Calculated properties

We ran DFT-HSE06 on a slab model of the (100) surface of CoZnSn (about 10 Å thick (on the ordered crystal's own axes), with Cu for the outermost Co) (remark: doubtful: a missing or small moment may come from starting with too little spin, or none) and found that its vacuum work function is 4.55 eV.

When Hf5Ti3Zn2 [Amm2] is calculated with PET-MAD-S 1.6 (machine-learned potential), the bulk modulus B is 96 GPa.